Calculated properties

amorphous oxide of Ga and Zn in the atomic ratio 1:1, O atom (bonded to 2 Ga and 1 Zn; to 2 Ga and 2 Zn without the defect; 3.12 Å from the defect) at an O vacancy (charge +2; the missing O was bonded to 1 Ga and 3 Zn; nearest metals Ga at 2.2 Å, Zn at 2.7 Å, Zn at 2.8 Å, Zn at 2.8 Å and Zn at 3.1 Å); HSE06 on r²SCAN geometries (remark: such values missed their lab check; a learned potential made the glass; includes a lasting rearrangement of the glass); ¹⁷O C_Q 6.22 MHz
substitutional H on an O site in amorphous indium tin oxide (In/Sn = 9/1), n-type limit (E_F at the CBM), references ½O₂ and ½H₂; HSE06 (relaxed in HSE06) (remark: a learned potential made the glass; not checked against measurements; some of its traps are shallow in r2SCAN, and may ionise in a larger cell); site-to-site variation (standard deviation) of ΔH_f for the defect with charge +1 0.52 eV
m-ZrO₂, Si replacing Zr neighboring C replacing O, charge +1, spin 1/2, on the O site with 4 Zr at a mean 2.21 Å, about C1 symmetry, nucleus: C with 1 O at 1.43 Å, 1 Si at 1.86 Å and 2 Zr at 2.38 to 2.79 Å, part of the defect and with the most spin; HSE06 (remark: this charge is never the stable one); ¹³C isotropic hyperfine parameter a_iso 101 MHz; dipolar part of the ¹³C hyperfine interaction, (A∥ − A_iso)/2 67.7 MHz; site spin magnetisation (Voronoi-cell integration) 0.727 electrons; site-projected net spin of s character (PAW sphere) 0.027 electrons; net p-electron spin within the atom's projector augmented-wave sphere 0.364 electrons
an extra Y atom in hydrogenated amorphous carbon (a-C:H) with 36% H, mean over cells' lowest sites; HSE06 on r²SCAN geometries (remark: not checked against measurements; the glass is a bond-switching model; charge or spin leaves the guest in some cells; inside a band); charge-state transition level (+2/+1) referenced to the VBM -0.40 eV
Mo(110) (clean), band of the symmetric Mo-C stretch of CH3 bonded to three Mo (one mode per cell) at the reacting site after the step AlMe3 → AlMe2* + Me*, 1.1 nm² per periodic cell; PBEsol (remark: such values missed their lab check in r2SCAN+rVV10; the product may have lower forms); harmonic vibrational wavenumber ν̃ 411 cm⁻¹
am-In₂O₃, In atom (bonded to 6 O; 3.71 Å from the defect) at interstitial H (charge -1; as a hydroxyl; nearest metals In at 2.6 Å, In at 2.7 Å, In at 2.7 Å, In at 2.9 Å and In at 2.9 Å); HSE06 on r²SCAN geometries (remark: such values missed their lab check, which had only other elements; a learned potential made the glass; metals trap two of the electrons, and in HSE06 such forms are almost never as stable as charge +1; includes a lasting rearrangement of the glass); ¹¹⁵In C_Q 126 MHz
RuAl [Pm-3m], Sc on Ru's site, rich limits set by the pure elements or spontaneous vacancies, ignoring other compounds; r2SCAN (remark: not checked against measurements); solution energy of Sc under Ru-rich conditions, relative to bulk Sc 0.24 eV; solution energy of Sc under Al-rich conditions, relative to bulk Sc -1.19 eV
layered hexagonal phase of AlN containing calcium at 16.7% and silicon at 16.7% of the cation sites, constrained to stay flat, Al₃₂Ca₈Si₈N₄₈ SQS supercell, one configuration, coherent with wurtzite (0001) at +3% biaxial strain; r²SCAN+rVV10; cell volume per cation 20.62 Å^3; unit-cell c/a ratio 1.355; mean in-plane stress (tensile positive) -10.7 GPa
(In + F)-doped rutile TiO₂ (16-f.u. cell, 1 Ti replaced with In, 1 O replaced with F), most stable configuration found, cell and ions fully relaxed, Cm symmetry, ideal rutile axes (a ≤ b); PBEsol on r²SCAN+rVV10 geometries (remark: this method missed its lab check); ion-clamped dielectric constant in the a direction 6.89; ε_∞ (E ∥ b) 6.89; ε^∞_cc 8.21
Al₃Os₂ [I4/mmm], freestanding 0.36-nm-thick (101)-oriented thin film, 6 atomic planes thick, aluminum outermost on each side, initially 0.59 Å from the aluminum plane beneath; PBEsol + non-self-consistent spin-orbit coupling on rescaled r²SCAN geometries; Fermi-level DOS per atom 0.531 states/(eV atom)
amorphous In-Ga oxide (In:Ga = 1:5), Ga atom (bonded to 4 O at 1.81 to 1.86 Å) (the higher in coupling of 2 such), defect-free, quenched sample 8; LAK on r²SCAN geometries (remark: such values missed their lab check; a learned potential made the glass); ⁷¹Ga quadrupole coupling constant (C_Q) 22.3 MHz
amorphous 1:4:1 indium-gallium-zinc oxide, O atom (bonded to 2 Ga and 1 Zn; 2.92 Å from the defect) at an O vacancy (charge +2; the missing O was bonded to 3 Ga; nearest metals Ga at 2.4 Å, Ga at 2.8 Å, Ga at 2.9 Å, Ga at 3.2 Å and Ga at 3.3 Å); r2SCAN (remark: not checked against measurements; a learned potential made the glass; includes a lasting rearrangement of the glass; without the cell's charged background, about 0.2 eV higher per unit of positive charge; with the core hole its sign may differ); ΔE_B(O 1s, initial state) with respect to the pristine-film O average -0.21 eV; initial-state O 1s core-level binding energy shift relative to the same atom in the defect-free structure 0.11 eV
Cu(100) (clean surface), reacted HCl (split into Cl (on Cu) and H (on Cu)), adsorbate coverage of 0.99 per nm²; r²SCAN on r²SCAN+rVV10 geometries (remark: other products may be lower); work function of the adsorbate-covered surface 4.67 eV
isolated Al₂O₃(001) slab of 6 cation layers built from the θ phase (C2/m), indexing cell: 11.8 × 2.9 × 5.6 Å, adsorbates: none; r²SCAN+rVV10 (remark: not checked against measurements); γ_surf (mean of both faces) 2.3 J/m^2; relative energy referenced to the α (corundum, R3̄c) bulk phase 488.0 meV per cation
amorphous Si3N4 with 4.3 NH2 and 4.3 NH per nm², etch step (*N)2(*NH)SiF + HF(g) + NH3(g) → (*N)2SiF2 + *NH2 + NH3(g) (HF breaking the Si-N back bond (to *NH), with NH3 as the proton's relay), at the Si that starts bonded to F at 1.61, N at 1.70, N at 1.78 and N at 1.82 Å, whose 1.70 Å bond breaks, 1.16 nm² cell; r²SCAN+rVV10 (remark: one patch of a glass that a learned potential made; one site of one small amorphous model; other bonds change too; the saddle covers only a later part of the step; the saddle may be that of another motion; the surface is metastable, as it has a lower form); Δμ_z per cell (TS − initial surface, z pointing out of the surface) -0.33 e Å; Hirshfeld partial charge on the reacting silicon in the transition state 0.56 e; Hirshfeld partial charge on the reacting fluorine in the transition state -0.19 e
adsorbate-free cubic-phase TaN(100) with structural distortion, surface Ta atom (bonded to 5 N, and to C of the adsorbate; 0.4 Å below the adsorbate-free surface's top heavy atom; one of 2 alike) beside reacted CF3 (split into CF2 (on Ta) and F (on Ta)), adsorbate coverage of 0.65 per nm²; RPBE ΔSCF on r²SCAN+rVV10 geometries (remark: its lab check passed, but had no case like this; the thin slab distorts; the surface is metastable, as it has a lower form; the slab is probably too thin, so it may be 0.4 eV off; its calibration, in a metal, may not carry over; other products may be lower); Ta 4f7/2 core-level binding energy relative to E_F (calibrated against one experimental peak) 23.38 eV
additional C atom in a-TiN, single periodic cell, energetically preferred site, surrounded by Ti at 2.00, 2.11, 2.12, 2.16, 2.51 Å; r2SCAN (remark: a most stable site has a host atom moved to another place, and a lower one may have been missed; a learned potential made the glass); C net atomic charge (Bader partitioning) -1.82 e; approx. partial volume V_C 4.1 Å^3; largest single-atom displacement in the host matrix (species: N) 4.19 Å
sinoite (Si₂N₂O), B replacing Si, charge +1, C1 symmetry, atom: the defect's B, with 1 O and 3 N as neighbours; r2SCAN; on-site force constant along the stiffest axis (all other atoms fixed) 22.2 eV/Å²; self-force constant along the middle principal axis with the rest of the lattice frozen 16.0 eV/Å²; on-site IFC (softest axis, other atoms fixed) 14.7 eV/Å²
amorphous oxide of In and Ga in the atomic ratio 2:1, O atom (bonded to 4 In; 2.80 Å from the defect) at interstitial H (charge +1; as a hydroxyl; nearest metals In at 2.5 Å, In at 2.6 Å, In at 2.7 Å, In at 2.7 Å and Ga at 3.2 Å); r2SCAN (remark: such values missed their lab check; a learned potential made the glass); ¹⁷O C_Q 1.93 MHz; electric-field-gradient (EFG) asymmetry η 0.52
amorphous HfO2 on amorphous Al2O3, O atom (bonded to 2 Hf at 1.93 to 1.96 Å with an angle of 151°; 4.8 Å from the defect's centre; 4.7 Å into the amorphous HfO2 from the interface) at an O vacancy (charge 0; 0.5 Å into the amorphous HfO2 from the interface) in a stack; HSE06 ΔSCF (remark: atoms' shifts narrowly missed their lab check; one small model of the interface); O 1s XPS peak shift toward higher binding energy from the average position inside the amorphous HfO₂ before the defect is introduced -0.39 eV
a single Ti adatom at an A step (with a square microfacet) of Ir(111); RPBE; adatom energy at the step bottom relative to the terrace -1.058 eV
a shorted capacitor of polar (Pca21) Hf0.5Zr0.5O2 (001) between Ti-ended TiN(111) electrodes, 8 cation planes thick, ordered alloy, rock-salt TiN strained to fit the film, single domain, polarization counted from cubic fluorite, with Si in place of all the outermost cations at its top interface, polarized away from the top interface; PBEsol with a finer k-mesh on r²SCAN+rVV10 geometries (remark: the same calculation in HSE06 missed its lab check; an interface reacted; the film became distorted at an interface); Φ_n (P pointing away from the interface) 1.37 eV; n-type Schottky barrier with polarisation pointing towards the interface 0.24 eV; hole Schottky barrier height with polarization pointing away from the interface 2.67 eV; p-type SBH (polarization into the interface) 3.80 eV
interstitial oxygen in amorphous indium gallium zinc oxide (In:Ga:Zn = 1:2:1), at a site where it rests at charge 0 as a peroxide ion, with O bonded to In at 2.11 Å, Zn at 2.11 Å, and O bonded to Ga at 1.85 Å, In at 2.32 Å; HSE06 (relaxed in HSE06) (remark: a learned potential made the glass; not checked against measurements, and a related check on crystals missed; one site in one model); effective correlation energy U -0.30 eV
4H-SiC, vanadium replacing C, Wyckoff 2a site, 4-fold coordinated by Si, mean neighbour distance 1.89 Å; HSE06 (remark: less sure for a partly filled d or f shell; the host's gap may be too narrow; this method missed its lab check); charge-state transition level (+3/+2) referenced to the VBM 0.62 eV; charge-state transition level (+3/+2) under the CBM 2.52 eV; charge-state transition level (+2/+1) referenced to the VBM 1.23 eV; charge-state transition level (+2/+1) under the CBM 1.90 eV; charge-state transition level (+1/0) referenced to the VBM 1.81 eV; charge-state transition level (+1/0) under the CBM 1.33 eV